Simulation summary

MACE-MPA-0+D3(BJ) (machine-learned potential) predicts that Bi2S2Se [P2/m, No. 10] has a bulk modulus of 38 GPa. r2SCAN meta-GGA predicts that neutral V_{Br} in ordered Na3OBr0.5Cl0.5 [Fm-3m, No. 225] (supercell size: 40 atoms, reference: pure elements) has a formation energy of 4.5 eV. DFT (PBEsol) predicts that TiNbSi4 [F222] has a density of states within about 0.2 eV of the Fermi level of 0.254 states/eV per atom. PET-OMat-S (machine-learned potential) predicts that Mg4Ir10CoNiB4 [P4/m] has a formation energy of -0.4 eV/atom. DFT (PBE) predicts that a neutral Ti-on-Ir antisite in TiIrO4 [I-4m2] (30-atom cell) has a mean outward shift of the defect site's first shell of neighbours of -0.028 Å and a largest shift of a host atom of 0.078 Å. DFT (PBEsol) gives Ti4W2NbMoSi8 [Amm2] (remark: doubtful: it includes the strain energy of another functional's geometry) an energy of mixing from Ti2WMoSi4 and Ti2WNbSi4 in the Pmm2 structure of -1.457 meV/atom. r2SCAN meta-GGA gives Bi4SeS3I4 [Pm] (remark: doubtful) a hole mass (harmonic mean over directions) of 2.772 m_e. PBE+D3(BJ) predicts that the (11-20) surface of GaAlNP [P3m1] (7.0 Å film) has a calculated smallest direct gap of 1.463 eV. PET-OMAD-S (machine-learned potential) predicts that C_{N} in TiN [I4/mmm, No. 139] (1-in-16 doping, with -0.75% equibiaxial strain parallel to (001)) has a substitution energy of 1.8 eV. DFT (PBE) predicts that AgAl [P-6m2] has a density of states within about 0.4 eV of the Fermi level of 0.278 states/eV per atom. DFT-LDA gives the (010) surface of Sn3SeTe2 [C2/m] (19.7 Å film) a surface energy of 0.4 J/m2. rev-vdW-DF2 gives B_{C} (site 1 of 4) in ordered Sn1.5Ge0.5C [P3m1, No. 156] (8.33% B doping) a lattice constant a of 3.783 Å, a lattice constant c of 19.50 Å, a mean distance from the doped site to its 4 nearest neighbours of 2.286 Å and a change in volume per atom of 0.297 %. DFT-LDA predicts that GeBiSbSe4 [R3m, No. 160] (remark: without LO-TO splitting) has a highest zone-center phonon of 209 cm-1. optB88-vdW gives AuPTeI [Pmc21] a volume of 28 Å³/atom. DFT (PBE) gives a (001)-oriented GaBi surface [P4/nmm, No. 129] (18.8 Å thick film) a work function of 4.3 eV. DFT (PBE) gives ordered Al0.5Ga0.5P0.25As0.5Sb0.25 [P2, No. 3] a hole mass (harmonic mean over directions) of 0.124 m_e, a shear modulus (Hill average) of 38.15 GPa, a Young's modulus (Hill average) of 94.93 GPa, a highest zone-centre vibration of the computed cell of 375.0 cm⁻¹, an energy of mixing from Ga4PAs2Sb and Al4PAs2Sb in the P-42m structure of 2.990 meV/atom and a Poisson's ratio (Hill average) of 0.244.